| crystal | space group | case | theory | remark | zero-phonon transition energy for electron capture by the q = -1 defect [eV] | Franck–Condon shift for electron capture at charge -1 [eV] | mean phonon energy E_ph for capture of an electron by the -1 charge state [meV] | HR factor S, lower limit (e⁻ capture, charge state -1) | configuration-coordinate crossing-point barrier for electron capture by the -1 charge state [eV] | emission peak energy for radiative electron capture in charge state -1 [eV] |
|---|---|---|---|---|---|---|---|---|---|---|
| ordered Hf0.5Zr0.5O2 | P21, #4 | substitutional manganese on the hafnium site (Mn_{Hf}), alloy with an ordered atomic arrangement | DD-RSH-CAM | this method missed its lab check on levels | 3.86 | 1.72 | 71 | 24.2 | 0.66 | 2.14 |